formula & symmetry & system & theory & remark & E$_{f}$ [eV] \\
\hline
InGa2N2As & P3m1 & neutral In-on-As antisite, 24-atom cell, from the pure elements & rMS-RPBEl & doubtful: the cell isn't fully relaxed & 1.35 \\
RbO$_{8}$ & P4/mmm, no. 123 & neutral Rb self-interstitial, 36-atom cell, Rb-rich & TM & doubtful: it includes the strain energy of another functional's geometry & -1.84 \\
Sc$_{3}$CAs & Cmcm, no. 63 & neutral As monovacancy, 30-atom cell, from the pure elements & rMS-RPBEl & doubtful: it includes the strain energy of another functional's geometry & 3.64 \\
La$_{2}$Rh$_{3}$AuSb$_{4}$ & P$\bar{4}$m2, no. 115 & neutral Rh antisite on the Sb site (site 3 of 3), 30-atom cell, from the pure elements & vdW-DF2 & doubtful: it includes the strain energy of another functional's geometry & 0.86 \\